Simulation summary

We ran HISS on aluminum-site tungsten in α-Al2O3 (net magnetization 2 μB (q = -1), 1 μB (q = -2)) (remark: one charge is never the lowest (negative U); a lower state was found; such values missed their lab check) and found that its reorganisation energy λ for q = -1, starting at the q = -2 equilibrium geometry is 2.79 eV, its S (q = -1, from the q = -2 geometry) is 75, its effective mode energy in charge state -1, one-dimensional -1/-2 configuration coordinate is 34 meV, its reorganisation energy λ for q = -2, starting at the q = -1 equilibrium geometry is 1.05 eV, its S (q = -2, from the q = -1 geometry) is 26 and its effective mode energy in charge state -2, one-dimensional -1/-2 configuration coordinate is 30 meV. When the carbon-germanium pair (C_Si–Ge_Si) in alpha-quartz SiO2 (net magnetization 0 μB (q = 0), 1 μB (q = -1)) is calculated with HSE06 hybrid DFT (remark: one charge is never the lowest (negative U); from an extrapolated curve; such values missed their lab check), the reorganisation energy λ for q = -1, starting at the q = 0 equilibrium geometry is 2.37 eV. When the hydrogen-oxygen pair (H_i–O_i) in 4H-SiC (total magnetization (μB): 1 for q = 0, 0 for q = -1, metastable minimum for q = -1) is calculated with DD-r2SCAN (remark: one charge is never the lowest (negative U); such values missed their lab check), the reorganisation energy λ for q = 0, starting at the q = -1 equilibrium geometry is 0.73 eV, the S (q = 0, from the q = -1 geometry) is 18, the effective mode energy in charge state 0, one-dimensional 0/-1 configuration coordinate is 37 meV, the reorganisation energy λ for q = -1, starting at the q = 0 equilibrium geometry is 0.47 eV, the S (q = -1, from the q = 0 geometry) is 10 and the effective mode energy in charge state -1, one-dimensional 0/-1 configuration coordinate is 40 meV. When aluminum-site molybdenum in wurtzite AlN (total magnetization (μB): 3 for q = 0, 4 for q = -1, metastable minimum for q = 0) is calculated with DD-r2SCAN (remark: such values missed their lab check), the reorganisation energy λ for q = 0, starting at the q = -1 equilibrium geometry is 0.76 eV, the S (q = 0, from the q = -1 geometry) is 14, the effective mode energy in charge state 0, one-dimensional 0/-1 configuration coordinate is 46 meV, the reorganisation energy λ for q = -1, starting at the q = 0 equilibrium geometry is 0.76 eV, the S (q = -1, from the q = 0 geometry) is 15 and the effective mode energy in charge state -1, one-dimensional 0/-1 configuration coordinate is 42 meV. When vanadium (V, which isn't a vacancy) on Zn's site in wurtzite ZnO (space group P63mc) (net spin 1 μB at charge +2 and 2 μB at charge +1) is calculated with r2SCAN meta-GGA (remark: such values missed their lab check), the reorganisation energy λ for q = +2, starting at the q = +1 equilibrium geometry is 0.92 eV, the S (q = +2, from the q = +1 geometry) is 17, the effective mode energy in charge state +2, one-dimensional +2/+1 configuration coordinate is 52 meV and the effective mode energy in charge state +1, one-dimensional +2/+1 configuration coordinate is 51 meV. We ran r2SCAN meta-GGA on lanthanum-site cobalt in A-type La2O3 (net magnetization 5 μB (q = +3), 6 μB (q = +2)) (remark: the same atoms are lower as another defect; may be a broken-symmetry spin state; the spin is unsure; one charge would lose its carrier to a band; from an extrapolated curve; such values missed their lab check) and found that its reorganisation energy λ for q = +3, starting at the q = +2 equilibrium geometry is 0.60 eV and its S (q = +3, from the q = +2 geometry) is 27. When S on O's site next to a vacancy of Ga in beta-Ga2O3 (space group C2/m) (on the Ga site with 4 O neighbours at a mean 1.84 Å and the O site with 3 Ga neighbours at a mean 1.87 Å, net spin 1 μB at charge +2 and 0 μB at charge +1, in a metastable form at charge +1) is calculated with HSE06 hybrid DFT (remark: it has rearranged away from the named sites; one charge is never the lowest (negative U); the same atoms are lower as another defect; such values missed their lab check), the reorganisation energy λ for q = +2, starting at the q = +1 equilibrium geometry is 1.57 eV, the S (q = +2, from the q = +1 geometry) is 58, the effective mode energy in charge state +2, one-dimensional +2/+1 configuration coordinate is 23 meV, the reorganisation energy λ for q = +1, starting at the q = +2 equilibrium geometry is 1.40 eV, the S (q = +1, from the q = +2 geometry) is 43 and the effective mode energy in charge state +1, one-dimensional +2/+1 configuration coordinate is 28 meV. When oxygen-site carbon in bixbyite In2O3 (net magnetization 1 μB (q = +3), 0 μB (q = +2)) is calculated with DD-r2SCAN (remark: it has rearranged away from the named sites; a lower state was found; one charge is never the lowest (negative U); such values missed their lab check), the reorganisation energy λ for q = +3, starting at the q = +2 equilibrium geometry is 1.02 eV, the S (q = +3, from the q = +2 geometry) is 55, the effective mode energy in charge state +3, one-dimensional +3/+2 configuration coordinate is 15 meV and the effective mode energy in charge state +2, one-dimensional +3/+2 configuration coordinate is 18 meV. We ran HISS on W on Hf's site next to interstitial H in HfZrO4 (space group Pc) (net spin 2 μB at charge -1 and 1 μB at charge -2, in a metastable form at charge -2) (remark: such values missed their lab check) and found that its reorganisation energy λ for q = -1, starting at the q = -2 equilibrium geometry is 1.34 eV, its S (q = -1, from the q = -2 geometry) is 56, its effective mode energy in charge state -1, one-dimensional -1/-2 configuration coordinate is 20 meV, its reorganisation energy λ for q = -2, starting at the q = -1 equilibrium geometry is 1.16 eV, its S (q = -2, from the q = -1 geometry) is 47 and its effective mode energy in charge state -2, one-dimensional -1/-2 configuration coordinate is 20 meV. We ran HISS on the bismuth-tellurium pair (Bi_Si–Te_Si) in Si-I (net magnetization 1 μB (q = +2), 0 μB (q = +1)) (remark: one charge is never the lowest (negative U); it has rearranged away from the named sites; the pair isn't bound at some charges; such values missed their lab check) and found that its reorganisation energy λ for q = +2, starting at the q = +1 equilibrium geometry is 0.48 eV and its reorganisation energy λ for q = +1, starting at the q = +2 equilibrium geometry is 0.53 eV. We ran DD-r2SCAN on interstitial O in HfO2 (space group Pca21) (net spin 1 μB at charge -1 and 0 μB at charge -2) (remark: one charge is never the lowest (negative U); such values missed their lab check) and found that its reorganisation energy λ for q = -1, starting at the q = -2 equilibrium geometry is 1.52 eV, its S (q = -1, from the q = -2 geometry) is 46, its effective mode energy in charge state -1, one-dimensional -1/-2 configuration coordinate is 29 meV, its reorganisation energy λ for q = -2, starting at the q = -1 equilibrium geometry is 1.90 eV, its S (q = -2, from the q = -1 geometry) is 52 and its effective mode energy in charge state -2, one-dimensional -1/-2 configuration coordinate is 33 meV. When the manganese-hydrogen pair (Mn_Ga–H_i) in wurtzite GaN (space group P6_3mc, hexagonal) (net magnetization 3 μB (q = +2), 4 μB (q = +1)) is calculated with HSE06 hybrid DFT (remark: the pair isn't bound at some charges; such values missed their lab check), the reorganisation energy λ for q = +2, starting at the q = +1 equilibrium geometry is 0.63 eV, the S (q = +2, from the q = +1 geometry) is 15, the effective mode energy in charge state +2, one-dimensional +2/+1 configuration coordinate is 37 meV, the reorganisation energy λ for q = +1, starting at the q = +2 equilibrium geometry is 0.77 eV, the S (q = +1, from the q = +2 geometry) is 18 and the effective mode energy in charge state +1, one-dimensional +2/+1 configuration coordinate is 39 meV. We ran HISS on zirconium-site yttrium in monoclinic ZrO2 (space group P2_1/c, monoclinic) (total magnetization (μB): 2 for q = +1, 1 for q = 0, metastable minimum for q = +1) (remark: the same atoms are lower as another defect; from an extrapolated curve; such values missed their lab check) and found that its reorganisation energy λ for q = +1, starting at the q = 0 equilibrium geometry is 1.27 eV and its S (q = +1, from the q = 0 geometry) is 32. We ran r2SCAN meta-GGA on Fe on Ti's site in rutile TiO2 (space group P42/mnm) (net spin 5 μB at charge -1 and 4 μB at charge -2) (remark: depends on the cell's size; from an extrapolated curve; such values missed their lab check) and found that its reorganisation energy λ for q = -2, starting at the q = -1 equilibrium geometry is 0.48 eV and its S (q = -2, from the q = -1 geometry) is 8.8. We ran HSE06 hybrid DFT on the boron-carbon pair (B_Si–C_Si) in beta-Si3N4 (space group P6_3/m, hexagonal) (net magnetization 1 μB (q = -2), 0 μB (q = -3)) (remark: the pair isn't bound at some charges; such values missed their lab check) and found that its reorganisation energy λ for q = -2, starting at the q = -3 equilibrium geometry is 2.63 eV and its reorganisation energy λ for q = -3, starting at the q = -2 equilibrium geometry is 1.83 eV. We ran r2SCAN meta-GGA on germanium-site rhodium in tetragonal GeO2 (net magnetization 1 μB (q = 0), 0 μB (q = -1)) (remark: such values missed their lab check) and found that its reorganisation energy λ for q = 0, starting at the q = -1 equilibrium geometry is 0.66 eV, its S (q = 0, from the q = -1 geometry) is 8.5, its effective mode energy in charge state 0, one-dimensional 0/-1 configuration coordinate is 69 meV, its reorganisation energy λ for q = -1, starting at the q = 0 equilibrium geometry is 0.68 eV, its S (q = -1, from the q = 0 geometry) is 8.5 and its effective mode energy in charge state -1, one-dimensional 0/-1 configuration coordinate is 71 meV. When S on O's site in rutile SnO2 (space group P42/mnm) (net spin 0 μB at charge +6 and 1 μB at charge +5, in a metastable form at charge +5) is calculated with HSE06 hybrid DFT (remark: it has rearranged away from the named sites; one charge is never the lowest (negative U); the same atoms are lower as another defect; an unsure charge correction; from an extrapolated curve; such values missed their lab check), the reorganisation energy λ for q = +5, starting at the q = +6 equilibrium geometry is 2.22 eV. When a vacant zinc site in zinc blende ZnSe (space group F-43m, cubic) (total magnetization (μB): 0 for q = 0, 1 for q = -1, metastable minimum for q = -1) is calculated with HSE06 hybrid DFT (remark: from an extrapolated curve; such values missed their lab check), the reorganisation energy λ for q = 0, starting at the q = -1 equilibrium geometry is 0.88 eV. We ran DD-r2SCAN on the arsenic-phosphorus pair (As_Ge–P_Ge) in Ge-I (total magnetization (μB): 1 for q = +1, 0 for q = 0, metastable minimum for q = 0) (remark: the pair isn't bound at some charges; such values missed their lab check) and found that its reorganisation energy λ for q = +1, starting at the q = 0 equilibrium geometry is 0.15 eV, its S (q = +1, from the q = 0 geometry) is 9.6, its effective mode energy in charge state +1, one-dimensional +1/0 configuration coordinate is 16 meV, its reorganisation energy λ for q = 0, starting at the q = +1 equilibrium geometry is 0.11 eV, its S (q = 0, from the q = +1 geometry) is 8.3 and its effective mode energy in charge state 0, one-dimensional +1/0 configuration coordinate is 14 meV. When hydrogen in an interstitial position in zinc blende CdTe (space group F-43m, cubic) (net magnetization 1 μB (q = 0), 0 μB (q = -1)) is calculated with HISS (remark: one charge is never the lowest (negative U); such values missed their lab check), the reorganisation energy λ for q = 0, starting at the q = -1 equilibrium geometry is 0.90 eV. When phosphorus-site chlorine in zinc blende GaP (net magnetization 0 μB (q = +2), 1 μB (q = +1)) is calculated with HSE06 hybrid DFT (remark: one charge is never the lowest (negative U); such values missed their lab check), the reorganisation energy λ for q = +2, starting at the q = +1 equilibrium geometry is 0.06 eV, the S (q = +2, from the q = +1 geometry) is 1.9, the effective mode energy in charge state +2, one-dimensional +2/+1 configuration coordinate is 23 meV, the reorganisation energy λ for q = +1, starting at the q = +2 equilibrium geometry is 0.05 eV, the S (q = +1, from the q = +2 geometry) is 1.8 and the effective mode energy in charge state +1, one-dimensional +2/+1 configuration coordinate is 22 meV. We ran DD-r2SCAN on magnesium-site niobium in B1 MgO (net magnetization 2 μB (q = +1), 3 μB (q = 0)) (remark: such values missed their lab check) and found that its reorganisation energy λ for q = +1, starting at the q = 0 equilibrium geometry is 1.30 eV, its S (q = +1, from the q = 0 geometry) is 16, its effective mode energy in charge state +1, one-dimensional +1/0 configuration coordinate is 80 meV, its reorganisation energy λ for q = 0, starting at the q = +1 equilibrium geometry is 1.32 eV, its S (q = 0, from the q = +1 geometry) is 16 and its effective mode energy in charge state 0, one-dimensional +1/0 configuration coordinate is 79 meV. We ran HISS on titanium-site ruthenium in antiferrodistortive SrTiO3 (net magnetization 1 μB (q = -1), 0 μB (q = -2)) (remark: depends on the cell's size; may include a distortion of the host itself; such values missed their lab check) and found that its reorganisation energy λ for q = -1, starting at the q = -2 equilibrium geometry is 0.75 eV, its S (q = -1, from the q = -2 geometry) is 17, its effective mode energy in charge state -1, one-dimensional -1/-2 configuration coordinate is 33 meV, its reorganisation energy λ for q = -2, starting at the q = -1 equilibrium geometry is 0.74 eV, its S (q = -2, from the q = -1 geometry) is 16 and its effective mode energy in charge state -2, one-dimensional -1/-2 configuration coordinate is 34 meV. We ran DD-r2SCAN on interstitial Rh in zinc-blende GaAs (space group F-43m) (net spin 1 μB at charge 0 and 0 μB at charge -1) (remark: such values missed their lab check) and found that its reorganisation energy λ for q = 0, starting at the q = -1 equilibrium geometry is 0.32 eV and its reorganisation energy λ for q = -1, starting at the q = 0 equilibrium geometry is 0.47 eV.